DFT results

amorphous Al2O3 with 7.2 F atoms/nm², F atom (in a molecule with no bond to the surface; bonded to Cl; one of 2 alike) of intact adsorbed ClF3, θ = 0.90 nm⁻² by HSE06 ΔSCF on r²SCAN+rVV10 geometries (remark: its lab check passed, but had no case like this; one small patch, and a learned potential made the glass; the surface is metastable, as it has a lower form; partly dissociated, with a bond stretched by over 18%; a bond of the surface opens; less sure, as electrons probably drifted into a level that the hole pulls down) => F 1s BE (vs. E_vac of the adsorbate-free surface, one-point calibration to experiment) 694.15 eV
(-111)-oriented monoclinic HfO2 after surface hydroxylation (2.3 × 10¹⁴ terminal and 2.3 × 10¹⁴ bridging OH groups/cm²), F atom (in F5W; bonded to W, and to Hf of the surface; F-W 2.10 Å, F-surface Hf 2.13 Å; one of 2 alike) of the adsorbed product of the step O-H* + WF6 → O-WF5* + HF, θ = 0.76 nm⁻² by PBEsol ΔSCF on r²SCAN+rVV10 geometries (remark: its lab check passed, but had no case like this; the product may have lower forms) => F 1s BE (vs. E_vac of the adsorbate-free surface, one-point calibration to experiment) 689.86 eV